Relaxed structures from a DFT study of P on B's site at the B core of the 30° Shockley partial in BAs (F-43m)

They can include metastable forms and reference structures, such as a clean host or a free molecule. Learned potentials proposed many of the starting structures, and made any amorphous part.

The defect in the dipole's cell (As288B287P), relaxed in r2SCAN:
576
Lattice="18.0959 -16.6167 0.8433 17.1672 16.6167 -0.6945 0 0 13.5337" pbc="T T T"
As 10.554 7.947 -0.263
B 12.53 8.63 -0.166
B 24.257 8.641 -0.214
B 14.575 3.103 -0.054
As 14.525 5.175 -0.112
As 20.392 5.18 -0.089
B 16.481 5.865 -0.089
B 22.331 5.879 -0.134
As 16.465 7.937 -0.104
As 22.316 7.941 -0.147
B 18.42 8.626 -0.1
As 12.549 10.712 -0.144
As 18.428 10.697 -0.078
B 14.525 11.395 -0.086
B 20.38 11.386 -0.097
As 18.501 2.413 -0.014
B 20.434 3.112 -0.037
As 14.579 13.469 -0.018
As 20.41 13.458 -0.043
B 16.551 14.167 0.005
As 10.888 -0.382 0.144
As 16.66 -0.353 0.092
B 12.791 0.329 0.081
B 18.586 0.342 0.076
B 24.375 0.372 0.09
B 22.634 -2.414 0.244
B 10.934 -2.466 0.252
As 24.706 -5.86 0.389
B 9.052 -5.292 0.4
As 9.044 -3.265 0.393
As 26.679 -3.028 0.443
As 7.092 -5.93 0.497
B 26.679 -5.138 0.483
B 5.185 -2.469 0.608
As 5.247 -0.369 0.746
B 28.704 -2.38 0.77
B 3.355 0.349 0.82
As 34.781 -0.356 0.968
B 32.871 0.357 1.018
As 3.554 2.432 1.004
As 28.845 -0.3 1.142
B 5.559 3.106 1.083
As 5.598 5.186 1.158
B 29.111 3.186 1.289
As 29.139 5.234 1.318
B 7.583 5.852 1.321
B 25.242 5.914 1.444
As 25.238 7.963 1.446
B 9.567 8.658 1.394
As 9.645 2.359 1.497
As 27.177 2.517 1.487
As 11.564 5.167 1.497
As 23.31 5.199 1.547
As 13.518 7.941 1.542
B 11.605 3.087 1.565
B 23.339 3.136 1.601
As 17.466 5.175 1.613
B 13.528 5.863 1.56
B 19.412 5.868 1.602
As 19.395 7.935 1.588
B 15.483 8.628 1.583
B 21.341 8.625 1.557
As 15.498 10.703 1.607
As 21.344 10.687 1.575
B 17.461 11.393 1.624
As 15.571 2.411 1.664
As 21.414 2.421 1.66
B 17.513 3.105 1.665
As 17.505 13.467 1.684
B 19.462 14.164 1.675
As 15.801 -14.17 1.848
B 17.758 -13.471 1.839
As 8.08 -0.562 1.842
As 13.75 -0.361 1.801
As 19.565 -0.351 1.787
As 25.367 -0.3 1.793
B 9.89 0.309 1.811
B 15.677 0.34 1.772
B 21.478 0.349 1.77
As 17.803 -11.4 1.903
B 19.765 -10.712 1.923
B 15.866 -7.945 1.944
As 15.848 -5.878 1.934
B 17.793 -5.187 1.926
As 11.91 -3.141 1.945
As 17.744 -3.117 1.879
B 13.836 -2.433 1.885
B 19.685 -2.423 1.882
B 13.916 -10.697 1.952
As 13.92 -8.635 1.973
As 19.78 -8.638 1.95
B 21.744 -7.952 1.995
As 21.733 -5.874 1.98
B 11.946 -5.21 1.987
B 23.696 -5.177 2.045
As 23.655 -3.098 1.98
B 25.608 -2.362 2.04
As 25.695 -8.665 2.143
B 10.024 -7.982 2.072
As 10.016 -5.933 2.079
B 8.069 -2.565 2.091
As 27.677 -5.859 2.215
B 6.119 -5.249 2.214
B 27.15 0.567 2.17
As 6.131 -3.196 2.254
B 29.664 -5.197 2.376
As 29.708 -3.116 2.447
B 6.339 0.315 2.441
B 31.713 -2.441 2.521
As 2.391 -0.359 2.495
B 0.476 0.35 2.54
As 31.908 -0.355 2.684
B 30.03 0.351 2.756
As 6.558 2.382 2.772
As 30.085 2.453 2.916
B 28.167 5.925 3.029
B 8.579 3.028 3.092
B 26.199 3.29 3.133
As 8.579 5.136 3.058
As 26.204 5.294 3.127
As 10.555 7.949 3.121
B 10.555 5.851 3.153
B 22.334 5.881 3.249
As 22.318 7.942 3.237
B 12.529 8.635 3.217
B 24.263 8.632 3.168
As 12.546 10.719 3.237
As 12.62 2.398 3.306
As 24.316 2.46 3.288
B 14.571 3.102 3.332
B 20.437 3.113 3.346
As 14.524 5.174 3.272
As 20.395 5.181 3.295
B 16.479 5.865 3.295
As 16.465 7.937 3.279
B 18.42 8.627 3.284
As 18.431 10.698 3.304
B 14.523 11.397 3.3
B 20.384 11.388 3.285
As 20.42 13.461 3.338
B 24.347 0.37 3.423
As 18.504 2.414 3.371
As 14.572 13.473 3.366
B 16.546 14.168 3.391
As 18.711 -14.176 3.518
B 20.686 -13.478 3.546
As 10.826 -0.385 3.542
As 16.666 -0.352 3.478
As 22.46 -0.337 3.479
B 12.753 0.327 3.479
B 18.59 0.343 3.464
B 14.853 -13.462 3.564
As 14.884 -11.394 3.622
As 20.738 -11.405 3.615
B 16.834 -10.705 3.605
As 16.844 -8.635 3.631
B 18.798 -7.946 3.637
As 18.782 -5.875 3.627
B 14.867 -5.189 3.626
As 14.822 -3.121 3.581
As 20.687 -3.115 3.598
B 10.925 -2.457 3.638
B 16.756 -2.424 3.558
B 22.633 -2.408 3.624
B 22.714 -10.725 3.68
As 11.004 -8.648 3.74
As 22.734 -8.642 3.703
B 12.945 -7.949 3.676
As 12.929 -5.887 3.668
B 20.736 -5.186 3.651
B 24.708 -7.954 3.801
As 24.711 -5.857 3.769
B 9.038 -5.249 3.788
As 9.018 -3.191 3.784
As 26.699 -3.033 3.809
As 7.092 -5.929 3.88
B 26.688 -5.139 3.858
B 5.204 -2.47 3.989
B 27.227 0.565 3.999
B 28.737 -2.393 4.13
As 5.321 -0.38 4.111
B 3.402 0.342 4.183
As 34.763 -0.355 4.368
As 28.992 -0.319 4.394
B 32.845 0.353 4.41
As 3.563 2.428 4.38
B 5.564 3.104 4.457
As 5.602 5.185 4.537
B 29.136 3.198 4.631
As 27.214 2.52 4.703
As 29.148 5.242 4.686
B 7.585 5.852 4.703
B 25.242 5.928 4.846
As 25.237 7.972 4.849
B 9.567 8.661 4.778
As 9.626 2.353 4.882
As 11.559 5.163 4.882
As 23.312 5.203 4.934
B 13.526 5.861 4.943
As 13.517 7.939 4.923
B 21.34 8.624 4.941
As 25.521 -0.278 5.031
As 15.574 2.412 5.047
As 21.421 2.425 5.045
B 11.595 3.081 4.95
B 17.515 3.106 5.048
B 23.343 3.138 4.978
As 17.467 5.176 4.996
B 19.412 5.868 4.985
As 19.394 7.935 4.972
B 15.483 8.626 4.966
As 15.5 10.701 4.987
As 21.341 10.685 4.96
B 17.463 11.392 5.006
As 17.51 13.465 5.062
B 19.467 14.163 5.054
As 15.796 -14.172 5.232
B 17.755 -13.471 5.226
As 13.76 -0.36 5.174
As 19.578 -0.349 5.174
B 9.807 0.301 5.214
B 15.681 0.34 5.151
B 21.5 0.352 5.151
As 17.802 -11.4 5.287
B 13.921 -10.691 5.33
B 19.764 -10.709 5.307
As 19.782 -8.635 5.334
B 15.868 -7.942 5.327
As 15.85 -5.875 5.318
B 17.795 -5.184 5.31
As 11.913 -3.141 5.323
As 17.746 -3.114 5.264
B 13.839 -2.433 5.265
B 19.689 -2.42 5.266
As 13.923 -8.631 5.355
B 10.025 -7.979 5.449
B 21.747 -7.947 5.379
As 21.74 -5.867 5.362
B 11.947 -5.209 5.367
B 23.707 -5.166 5.424
As 23.677 -3.081 5.354
B 25.643 -2.344 5.395
As 25.696 -8.663 5.526
As 10.018 -5.933 5.45
B 8.05 -2.56 5.524
As 27.676 -5.855 5.598
B 6.116 -5.253 5.599
As 6.122 -3.202 5.646
B 29.661 -5.192 5.762
As 29.703 -3.109 5.834
As 8.053 -0.556 5.807
B 6.25 0.33 5.846
B 31.701 -2.436 5.909
As 2.417 -0.359 5.861
B 0.506 0.351 5.905
As 31.837 -0.344 6.083
B 29.902 0.388 6.147
As 6.537 2.39 6.161
As 30.051 2.469 6.292
As 8.576 5.136 6.443
B 28.176 5.914 6.406
B 8.572 3.028 6.479
B 26.254 3.147 6.476
As 26.236 5.221 6.492
B 10.553 5.852 6.537
As 10.554 7.95 6.504
B 22.332 5.881 6.631
As 22.317 7.942 6.621
B 12.53 8.632 6.598
B 24.256 8.645 6.553
As 12.55 10.714 6.615
B 24.49 0.392 6.742
As 12.626 2.4 6.687
As 24.34 2.451 6.655
B 14.574 3.104 6.714
B 20.439 3.113 6.728
As 14.525 5.176 6.656
As 20.394 5.181 6.678
B 16.48 5.866 6.679
As 16.464 7.938 6.664
B 18.419 8.627 6.668
As 18.428 10.698 6.689
B 14.527 11.395 6.679
B 20.38 11.387 6.671
As 14.582 13.469 6.74
As 20.41 13.458 6.724
As 22.544 -0.334 6.831
B 12.789 0.329 6.85
B 18.591 0.343 6.844
As 18.505 2.414 6.754
B 16.555 14.168 6.768
As 18.721 -14.175 6.896
B 14.84 -13.465 6.947
B 20.693 -13.478 6.925
B 16.755 -2.423 6.941
As 10.886 -0.382 6.912
As 16.663 -0.352 6.861
As 14.88 -11.394 7.004
As 20.741 -11.405 6.996
B 16.833 -10.705 6.988
As 16.845 -8.634 7.014
B 18.8 -7.944 7.021
As 18.786 -5.872 7.009
B 14.866 -5.189 7.009
B 20.743 -5.181 7.033
As 14.82 -3.12 6.965
As 20.699 -3.107 6.978
B 10.934 -2.466 7.019
B 22.653 -2.404 7
B 22.717 -10.726 7.062
As 11.001 -8.649 7.122
As 22.736 -8.641 7.086
B 12.944 -7.95 7.059
As 12.926 -5.887 7.052
B 24.709 -7.951 7.183
As 24.712 -5.852 7.152
B 9.052 -5.29 7.168
B 26.686 -5.131 7.244
As 9.044 -3.264 7.161
As 26.691 -3.018 7.193
As 7.091 -5.928 7.265
B 5.185 -2.469 7.375
B 28.717 -2.387 7.524
As 5.248 -0.368 7.514
B 3.355 0.349 7.587
As 34.792 -0.355 7.723
As 28.923 -0.306 7.849
B 32.888 0.358 7.754
As 3.554 2.432 7.77
B 5.559 3.107 7.85
As 5.599 5.187 7.924
B 29.133 3.193 8.036
As 29.149 5.243 8.076
B 7.584 5.854 8.088
As 27.192 2.569 8.19
B 25.247 5.92 8.199
As 25.239 7.968 8.214
B 9.566 8.663 8.162
As 9.645 2.359 8.264
B 11.604 3.088 8.333
As 11.563 5.167 8.264
As 23.317 5.199 8.31
B 13.528 5.864 8.327
As 13.517 7.942 8.308
B 21.341 8.624 8.325
As 21.344 10.687 8.343
As 15.573 2.411 8.431
As 21.431 2.424 8.421
B 17.516 3.105 8.431
B 23.357 3.132 8.355
As 17.467 5.175 8.38
B 19.414 5.868 8.369
As 19.395 7.935 8.356
B 15.482 8.629 8.351
As 15.497 10.704 8.373
B 17.46 11.394 8.391
B 19.461 14.164 8.442
As 19.598 -0.348 8.54
As 25.391 -0.296 8.507
B 15.678 0.34 8.539
B 21.531 0.353 8.511
As 17.504 13.468 8.45
As 15.807 -14.169 8.604
B 17.762 -13.47 8.603
As 17.751 -3.113 8.644
B 19.695 -2.419 8.645
As 8.078 -0.561 8.614
As 13.751 -0.36 8.568
B 9.888 0.31 8.579
As 17.805 -11.399 8.668
B 13.923 -10.692 8.715
B 19.767 -10.71 8.689
As 13.923 -8.631 8.738
As 19.783 -8.635 8.716
B 15.869 -7.942 8.71
As 15.851 -5.875 8.7
As 21.739 -5.869 8.746
B 17.798 -5.183 8.692
As 11.911 -3.14 8.712
As 23.668 -3.089 8.744
B 13.837 -2.432 8.652
B 27.223 0.588 8.658
B 10.026 -7.98 8.837
B 21.748 -7.947 8.761
As 10.017 -5.932 8.846
B 11.947 -5.208 8.753
B 23.704 -5.169 8.81
B 25.628 -2.354 8.797
As 25.696 -8.662 8.909
B 8.068 -2.565 8.86
As 27.677 -5.85 8.982
B 6.119 -5.249 8.982
As 6.131 -3.195 9.022
B 29.669 -5.203 9.139
As 29.721 -3.128 9.202
B 6.337 0.315 9.209
B 31.724 -2.444 9.282
As 2.39 -0.358 9.263
B 0.473 0.351 9.306
As 31.956 -0.357 9.426
B 30.09 0.36 9.476
As 6.557 2.383 9.54
As 30.099 2.459 9.67
As 8.579 5.136 9.825
B 28.175 5.924 9.792
B 8.578 3.028 9.859
B 26.202 3.288 9.87
As 26.208 5.302 9.884
B 10.554 5.852 9.92
As 10.554 7.951 9.888
B 24.265 8.629 9.936
As 14.524 5.174 10.039
B 22.339 5.876 10.014
As 16.464 7.937 10.046
As 22.32 7.939 10.003
B 12.528 8.634 9.985
As 12.546 10.718 10.006
As 12.62 2.398 10.073
As 18.51 2.414 10.134
As 24.321 2.461 10.058
B 14.571 3.102 10.098
B 20.445 3.11 10.109
As 20.398 5.179 10.06
B 16.479 5.865 10.061
B 18.42 8.627 10.051
As 18.43 10.699 10.072
B 14.522 11.398 10.068
B 20.383 11.389 10.053
As 14.572 13.473 10.136
As 20.419 13.462 10.105
As 16.676 -0.351 10.238
As 22.481 -0.334 10.243
B 12.753 0.327 10.245
B 18.607 0.343 10.221
B 24.382 0.371 10.198
B 16.545 14.168 10.16
As 18.711 -14.175 10.284
B 14.865 -13.459 10.325
B 20.686 -13.477 10.313
As 14.825 -3.12 10.347
B 16.76 -2.423 10.323
As 10.826 -0.386 10.309
As 14.89 -11.391 10.386
As 20.738 -11.404 10.382
B 16.839 -10.703 10.371
B 22.715 -10.724 10.447
As 16.846 -8.633 10.397
B 12.948 -7.948 10.442
B 18.8 -7.945 10.404
As 12.93 -5.886 10.435
As 18.784 -5.874 10.393
B 14.869 -5.189 10.392
B 20.739 -5.185 10.418
As 20.692 -3.112 10.363
B 10.925 -2.458 10.405
B 22.642 -2.406 10.391
As 11.007 -8.646 10.506
As 22.735 -8.639 10.47
As 24.712 -5.85 10.538
B 24.71 -7.95 10.567
As 7.093 -5.93 10.649
B 9.038 -5.25 10.555
B 26.69 -5.125 10.631
As 9.018 -3.192 10.552
As 26.696 -3.004 10.587
P 27.26 0.502 10.627
B 5.202 -2.47 10.757
B 28.763 -2.433 10.899
As 5.317 -0.38 10.879
B 3.398 0.342 10.953
As 34.762 -0.354 11.14
As 3.561 2.428 11.148
As 29.206 -0.392 11.157
B 32.842 0.355 11.184
B 5.562 3.104 11.225
As 5.601 5.185 11.304
B 29.168 3.202 11.4
As 27.222 2.632 11.489
As 29.157 5.252 11.454
B 7.585 5.852 11.469
B 9.565 8.661 11.546
As 9.626 2.353 11.648
As 11.559 5.163 11.648
B 25.245 5.912 11.616
As 25.239 7.964 11.617
B 11.595 3.081 11.717
As 23.312 5.197 11.703
B 13.526 5.861 11.71
As 13.517 7.939 11.691
As 19.395 7.934 11.738
B 15.483 8.627 11.733
B 21.34 8.623 11.707
As 21.341 10.684 11.727
As 15.575 2.411 11.812
As 21.418 2.422 11.814
B 17.517 3.105 11.812
B 23.342 3.131 11.754
As 17.468 5.175 11.762
B 19.414 5.866 11.751
As 15.499 10.701 11.756
B 17.462 11.392 11.773
As 17.508 13.466 11.832
B 19.465 14.164 11.822
As 13.763 -0.361 11.938
As 19.58 -0.35 11.937
B 15.685 0.34 11.912
B 21.502 0.35 11.921
As 15.795 -14.17 12.001
B 17.754 -13.472 11.994
As 17.747 -3.115 12.029
B 13.84 -2.433 12.031
B 19.689 -2.422 12.031
As 25.343 -0.325 11.97
B 9.807 0.301 11.981
As 17.801 -11.401 12.054
B 13.93 -10.69 12.097
B 19.763 -10.711 12.074
As 13.925 -8.63 12.122
As 19.779 -8.638 12.101
B 21.744 -7.952 12.146
B 15.87 -7.942 12.094
As 15.85 -5.875 12.085
As 21.734 -5.875 12.13
B 11.948 -5.21 12.133
B 17.796 -5.185 12.076
As 11.914 -3.141 12.09
As 23.66 -3.098 12.129
B 10.026 -7.984 12.216
As 10.018 -5.936 12.217
B 23.696 -5.179 12.196
B 25.622 -2.367 12.197
As 25.695 -8.664 12.293
B 8.05 -2.561 12.291
As 27.673 -5.854 12.37
B 6.116 -5.254 12.366
As 6.122 -3.202 12.413
B 29.661 -5.202 12.536
As 29.705 -3.123 12.624
As 8.052 -0.557 12.574
As 2.411 -0.359 12.631
B 6.249 0.33 12.612
B 31.699 -2.439 12.684
B 0.498 0.351 12.681
As 31.837 -0.344 12.876
As 6.537 2.39 12.928
B 29.891 0.398 12.981
As 30.047 2.474 13.082
B 8.572 3.028 13.245
As 8.575 5.135 13.21
B 28.174 5.905 13.179
B 26.234 3.105 13.302
As 26.234 5.202 13.271
B 10.553 5.85 13.303
As 24.309 2.432 13.445
As 12.626 2.399 13.453
As 22.474 -0.345 13.643
As 18.718 -14.176 13.666
B 14.839 -13.466 13.719
B 20.691 -13.479 13.693
As 14.819 -3.122 13.731
As 20.686 -3.116 13.748
B 16.754 -2.425 13.708
As 14.879 -11.395 13.775
As 20.74 -11.406 13.763
B 16.832 -10.707 13.757
B 22.716 -10.728 13.829
As 16.842 -8.636 13.782
B 12.942 -7.954 13.827
B 18.797 -7.948 13.788
As 12.925 -5.889 13.819
As 18.781 -5.877 13.777
B 14.865 -5.191 13.776
B 20.735 -5.188 13.802
As 10.998 -8.654 13.891
As 22.733 -8.644 13.853
B 24.707 -7.955 13.952
